DFT results

[r2SCAN meta-GGA] YSi [Cmcm], Y on Si's site: ΔV_rel, 96-site supercell = 19.4 Å3, Q_Bader(Y), antisite = 0.01 e
[LAK + Boltzmann transport with a constant mean free path] HfGe2 [Cmcm], r2SCAN structure, axes c < a < b (remark: not checked against measurements): transverse Lorentz-force magnetoresistance Δρ/ρ (mean over three axes, B × MFP = 100 T nm) = 3.0 %, transverse Lorentz-force magnetoresistance Δρ/ρ (mean over three axes, B × MFP = 1000 T nm) = 71 %, orbital Δρ_∥/ρ_0 averaged over three axes at Bℓ = 100 T·nm = 2.0 %, orbital Δρ_∥/ρ_0 averaged over three axes at Bℓ = 1000 T·nm = 37 %
[B3LYP-D4/C-PCM] the transition state in the aqueous oxidation of the Si-Si bond of SiH-Si at a corner of a ten-atom cage cut from silicon and capped with H, as on a (111) face (a cluster model of silicon) by H2O2, 3 further explicit waters, etchant at 1 mol/L, one-step oxidation; at this point: 2 Si-O bonds form, Si-Si breaks and O-O breaks: internuclear distance of the scissile Si–Si bond to the leaving group = 2.424 angstrom, imaginary frequency magnitude = 328 cm^-1, forming Si–O bond distance = 2.623 angstrom, attack angle relative to the bond to the leaving group = 44 °
[r2SCAN+rVV10] bare amorphous InGaZnO4 substrate, O atom (bonded to H and O, and to Zn of the surface; donating an H bond to O) of intact adsorbed H2O2, coverage 0.86 per nm² (remark: one small patch, and a learned potential made the glass; at best metastable, as a reacted form is lower): d_O-H = 1.00 angstrom, O-O bond distance = 1.45 angstrom, length of the O-Zn bond to the substrate = 2.10 angstrom, H-bond distance between its own H and the accepting O atom = 1.76 angstrom, vertical distance above the highest heavy atom of the adsorbate-free surface = -1.3 angstrom
[B2GP-PLYP-D3(BJ)//ωB97X-D3(BJ)] gaseous AgCl(CO), name: carbonylchlorosilver (remark: not checked against measurements): vertical ionization potential = 9.92 eV, adiabatic ionisation potential (AIP) = 9.81 eV, electron affinity at the fixed neutral geometry = 0.42 eV, adiabatic EA = 0.83 eV, vertical electron detachment energy of the anion = 1.42 eV
[r2SCAN+rVV10] a free-standing (101) film of 8 cation layers cut from polar orthorhombic (Pca21) ZrO2, polar axis c, at +1.5% biaxial strain, bare (remark: not checked against measurements; it may have no barrier to the lower form; only metastable): cation-plane spacing d(7–8), numbered inwards from the face at the positive end of the polarisation = 1.472 angstrom
[DFT (PBEsol)] Gd- and Ta-codoped o-HfO2 (Pca2₁), Gd at 6.25% and Ta at 6.25% of the cation sublattice, stress-free, one quasi-random Hf28Gd2Ta2O64 cell (remark: not checked against measurements): average ion-clamped dielectric constant ε_∞ = 5.18
[r2SCAN meta-GGA] amorphous 3:1:2 indium-gallium-zinc oxide, In atom (bonded to 5 O and 1 H; to 6 O without the defect; 2.10 Å from the defect) at an O vacancy holding one H (charge +1; as H on metal; the missing O was bonded to 2 In, 1 Ga and 1 Zn; nearest metals Zn at 1.8 Å, In at 2.0 Å, In at 2.1 Å, Ga at 2.8 Å and Ga at 3.5 Å) (remark: such values missed their lab check, which had only other elements; a learned potential made the glass): C_Q(¹¹⁵In) = -200 MHz, EFG tensor asymmetry = 0.57
[transition-state theory on rev-vdW-DF2//r2SCAN+rVV10] a-HfO2 (6.7 OH/nm²), reaction Hf(MeCp)2Me2 → Hf(MeCp)2Me* + Me* (Hf(MeCp)2Me2 = dimethylbis(methylcyclopentadienyl)hafnium), 1.19 nm² cell, gas at 10 Pa (remark: this method missed its lab check on sticking probabilities; a lower path may exist; crowded by its periodic images; one patch of a glass that a learned potential made; other bonds change too; the product can fall back, so it assumes a further step that takes 1 s; with estimated vibrations): log10(net TOF / s⁻¹) at 150 °C, without competing reactions = -7.9, log10(net TOF / s⁻¹) at 250 °C, without competing reactions = -8.8, log10(net TOF / s⁻¹) at 350 °C, without competing reactions = -9.9, log10(net TOF / s⁻¹) at 450 °C, without competing reactions = -10.7
[detailed balance with unit sticking on r2SCAN+rVV10//rev-vdW-DF2] MoOF3 adsorbed on Mo(110) (remark: the same calculation in rev-vdW-DF2 missed its lab check on binding energies): log10 of the desorption rate constant in s⁻¹ at 200 °C = -28.5, log10 of the desorption rate constant in s⁻¹ at 300 °C = -20.2, log10 of the desorption rate constant in s⁻¹ at 400 °C = -14.4
[HSE06 on r2SCAN geometries] CSi [F-43m, cubic], glide on (111) with slip vector 1/2[1-10], in the shuffle set, under 2% compressive biaxial strain in the plane (remark: not checked against measurements): unstable SFE with out-of-plane relaxation only = 4133 mJ/m²
[DD-r2SCAN] β-Si3N4 [P63/m], Fe on Si's site, net spin 5 μB at charge -1 and 4 μB at charge -2 (remark: such values missed their lab check): PL FWHM (0 K, electron capture, initial charge -1) = 0.58 eV, FWHM at 0 K of the luminescence from hole capture by a centre of charge -2 = 0.59 eV